{"formula": "Ag2ZnSiSe2S2", "sg": "Pc", "xc": "HSE06 hybrid DFT", "calculated band gap [eV]": 2.1}